Mo3Al in Pm-3n, free-standing 0.43 nm thick (100) film, 3 atomic layers, both faces Al/Mo-terminated, 300 K, current along the less conductive in-plane <100> axis / RPBE on rescaled r2SCAN geometries (remark: not checked against measurements; functionals differ widely on its moments) / Sharvin conductance per width GSh/W at a Fermi-level offset of -0.2 eV 5.65 G₀/nm / Sharvin conductance per width GSh/W at a Fermi-level offset of -0.1 eV 4.54 G₀/nm / Sharvin conductance per width GSh/W at a Fermi-level offset of +0.1 eV 4.73 G₀/nm / Sharvin conductance per width GSh/W at a Fermi-level offset of +0.2 eV 3.99 G₀/nm
decomposition of surface-bound CHC(O)O to surface-bound CC(O)O and hydrogen adatom on Mo(110) / r2SCAN+rVV10//rev-vdW-DF2 (remark: the same calculation in rev-vdW-DF2 missed its lab check) / intrinsic activation energy of the surface step, from the adsorbed reactant 0.71 eV
a-In-Ga-O (cation ratio In:Ga = 2:1), Ga atom (bonded to 5 O at 1.93 to 2.00 Å), no defects, quench #2 / LAK on r2SCAN geometries (remark: such values missed their lab check; a learned potential made the glass) / ⁷¹Ga quadrupole coupling constant (C_Q) 15.4 MHz
missing oxygen atom near the interface of o-Hf0.5Zr0.5O2(100) on a-SiO2, interface 2 + 5.7 Å into o-Hf0.5Zr0.5O2, 2 hafnium + 1 zirconium neighbours / r²SCAN (remark: one site in one model; the same calculation in HSE06 missed its lab check) / defect effective U parameter centered on charge state -1 -0.06 eV
interstitial-type O defect near the boundary of non-crystalline HfO2 on non-crystalline InGaZn4O7, 1.2 Å from interface 1 in a-HfO2, bonded to 2 O for q = +2 and to 2 Hf + 1 Zn for q = -2 / HSE06 (remark: one site in one model; a metastable level; the glass itself may hold the carrier; the defect moves or rebonds away from this site; this method missed its lab check) / (+1/0) charge transition level above the VBM of amorphous InGaZn4O7 0.40 eV / trap level (+1/0) below EC of a-InGaZn4O7 2.07 eV / (+1/0) charge transition level above the VBM of amorphous HfO2 0.14 eV / trap level (+1/0) below EC of a-HfO2 5.41 eV / (0/-1) charge transition level above the VBM of amorphous InGaZn4O7 2.19 eV / trap level (0/-1) below EC of a-InGaZn4O7 0.28 eV
F + Fe system (two neutral atoms in free space), lowest-energy state found, separate α and β spatial orbitals / scalar-relativistic Hartree-Fock (remark: unlike r2SCAN's) / net unpaired electron count at an internuclear distance of 0.25 Å 3 / net unpaired electron count at an internuclear distance of 1.3 Å 5 / net unpaired electron count at an internuclear distance of 1.4 Å 5 / net unpaired electron count at an internuclear distance of 1.5 Å 5
low-cristobalite SiO2(101) with 4.9 single silanol groups per square nanometre, reaction O-Hf(C5H5)(NMe2)2* + NH3 → O-Hf(NH2)(NMe2)2* + CpH (co-reactant's ligand exchange; following O-H* + HfCp(NMe2)3 → O-Hf(C5H5)(NMe2)2* + HNMe2; the grafted Hf is bonded to one O of the surface), 1.63 nm² supercell / rev-vdW-DF2//r2SCAN+rVV10 (remark: not checked against measurements) / adsorption energy prior to reaction, negative for binding -0.70 eV / reaction energy ΔE, separated reactants → separated products 0.86 eV / E_rxn at the most stable site found (separated products vs. separated reactants) 0.67 eV / product-complex energy relative to the separated reactants (products adsorbed, not yet desorbed) 0.38 eV / ΔE_des of the gaseous product 0.48 eV
InGaZnO4 in P2/m, No. 10, vacant zinc site, ordered cations, spin moment of 1 μB in the -1 charge state and 0 μB in the -2 charge state / HSE06 (remark: one charge is never the lowest (negative U); such energies were too low in their lab check) / vertical emission energy for radiative capture of an electron by the defect in charge state -1 0.79 eV / vertical electron photoionization energy of the defect in charge state -2 2.65 eV / vertical optical emission energy, defect to valence band, charge -2 before capture 0.37 eV / vertical photoionization energy for hole emission from charge state -1 2.23 eV
diamond-cubic Ge, substitutional iron atom, spin state with total moment 2 μB for defect charge 0 and 3 μB for defect charge -1, metastable form of the defect at charge -1 / HISS (remark: the spin is unsure; may be a broken-symmetry spin state; this method missed its lab check) / (−/0) acceptor level above the valence band 0.20 eV / (−/0) acceptor level below the conduction band 0.87 eV; vs experiment: Ge (Fd-3m): defect level above the valence band = 0.34 eV (for Fe, acceptor, A- state, resistivity), defect level below the conduction band = 0.27 eV (for Fe, acceptor)
gaseous SnH2, name: tin dihydride / ωB97X-D3(BJ) / E_ZPE 0.271 eV
polar dissociation of an isolated HNCO molecule to NCO⁻ and H⁺ by electron impact, parent molecule: isocyanic acid / CCSD(T)//ωB97X-D3(BJ) (remark: not checked against measurements) / thermochemical threshold Eth(0 K) 14.74 eV
initially bare (100) surface of TiN after N→O exchange of 1.4 per nm², removal of one surface atom as NO(g), 0.71 nm² supercell / RPBE//r2SCAN+rVV10 (remark: not checked against measurements; an upper bound) / minimum removal energy over the sites sampled, any ligands coming from the surface 8.35 eV
amorphous carbon-doped silicon oxide (SiCOH) with a methyl/Si molar ratio of one third (represented by Si30C10O55H30), one H2 molecule, lowest-energy site in one cell, centered 2.77 Å from the nearest atom of the pristine glass, shortest H–H contact 2.82 Å / rev-vdW-DF2 on r2SCAN+rVV10 geometries (remark: not checked against measurements; the glass is a bond-switching model) / incorporation energy E_inc (free-gas reference, negative means bound) -0.13 eV
Ruddlesden-Popper phase Sr3Ti2O7, (001) film clamped to the lattice of SrRuO3, space group I4/mmm, the ideal Ruddlesden-Popper cell's axes a ≤ b, single domain at 0 K and fixed strain / PBEsol (remark: the same calculation in r2SCAN+rVV10 missed its lab check) / mean static relative permittivity 220 / out-of-plane static κ 28.5 / static dielectric constant along a 316 / static permittivity in the b direction 316 / zero-frequency relative permittivity for E ∥ c 28.5
gallium- and gadolinium-codoped wurtzite AlN, with 12.5% and 12.5% of cation sites occupied, respectively, zero external stress, random alloy modelled by one Al36Ga6Gd6N48 SQS / PBEsol / static dielectric constant in the c-plane, strain-clamped 9.82 / static dielectric constant parallel to c at constant strain, ε∥^S 11.62
gas-phase abstraction Cu(iPr-amd) + H → Cu(CH3CH(CH3)NC(CH3)NC(CH3)CH3) + H2, iPr-amd: N,N'-diisopropylacetamidinate / ωB97M-V//ωB97X-D3(BJ) / quantum tunnelling correction factor at 100 °C from the Eckart model for the highest transition state 1 / quantum tunnelling correction factor at 200 °C from the Eckart model for the highest transition state 1 / quantum tunnelling correction factor at 300 °C from the Eckart model for the highest transition state 1 / quantum tunnelling correction factor at 400 °C from the Eckart model for the highest transition state 1
pristine MgO (100) facet, surface Mg atom (bonded to 5 O, and to N of the adsorbate; level with the adsorbate-free surface's top heavy atom) beside intact adsorbed aniline, areal coverage of 0.71 per square nanometer / r2SCAN ΔSCF on r2SCAN+rVV10 geometries / ΔEB(Mg 2p3/2) relative to the substrate line 0.40 eV / Mg 2p3/2 initial-state shift vs. the substrate line 0.27 eV / final-state (screening) contribution to the Mg 2p3/2 binding energy shift from the substrate line 0.13 eV
gaseous SnCl3(O2CH)⁻, doublet, anion of: trichloro(formato)tin / ωB97X-D3(BJ) / min ∠Cl-Sn-O 85 ° / ∠(Cl–Sn–O)_max 146 ° / O-Sn-O bond angle 52 °
an isolated pair of neutral Hf and Pt atoms, lowest electronic state found, spin-unrestricted / scalar-relativistic r2SCAN (remark: spin-contaminated, so the true ground state's may differ) / net unpaired electron count at an internuclear distance of 0.8 Å 2 / net unpaired electron count at an internuclear distance of 1.5 Å 0.00 / net unpaired electron count at an internuclear distance of 1.6 Å 0.00 / net unpaired electron count at an internuclear distance of 1.8 Å 0.00 / net unpaired electron count at an internuclear distance of 2 Å 0.00
the reaction PO* → O* + P* on Si-terminated NbSi2(10-12) / harmonic transition-state theory on r2SCAN+rVV10//rev-vdW-DF2 (remark: the same calculation in rev-vdW-DF2 missed its lab check on barriers; the surface itself rearranges) / 300 °C reverse rate constant per site at unit coverages, log10(k/s⁻¹) -3.9
Al in place of Ir at the IrAl(110) / TaN(0001) (WC-type, Ta-terminated) coincidence interface, one antisite atom per 1.14 nm², 9:16 coincidence of surface cells, 5.9° rotation, TaN strained by -0.4% and -4.2% / RPBE (remark: the same calculation in r2SCAN missed its lab check; an idealized interface, with no sites tried inside the TaN; the conductor would break within itself first) / antisite-induced change in W_sep per atom, Rice–Wang thermodynamic model, antisite on the TaN fracture surface (negative if embrittling) -0.17 eV
RuO2⁻ formation by gas-phase elimination of atomic F from RuO2F⁻ / ωB97M-V//ωB97X-D3(BJ) (remark: not checked against measurements) / D(0 K) 4.81 eV
a free-standing (112) film of 8 cation layers cut from tetragonal (P42/nmc) ZrO2, indexed on a 3.6 × 3.6 × 5.2 Å cell, with 1 HCl taken up on each face per 37 Å² cell / r2SCAN+rVV10 (remark: not checked against measurements; it may have no barrier to the lower form; only metastable) / tensile (+) or compressive (−) surface stress along the cell's 5.08 Å axis -1.41 N/m / surface stress in the in-plane direction orthogonal to the 5.08 Å edge of the surface cell (positive values tensile) 1.84 N/m / surface shear stress magnitude along the 5.08 Å cell vector 0.02 N/m
C + Cs system (two neutral atoms in free space), lowest-energy state found, separate α and β spatial orbitals / scalar-relativistic r2SCAN / net unpaired electron count at an internuclear distance of 0.45 Å 1 / net unpaired electron count at an internuclear distance of 0.5 Å 1 / net unpaired electron count at an internuclear distance of 0.6 Å 1 / net unpaired electron count at an internuclear distance of 0.7 Å 1 / net unpaired electron count at an internuclear distance of 0.8 Å 1 / net unpaired electron count at an internuclear distance of 0.9 Å 1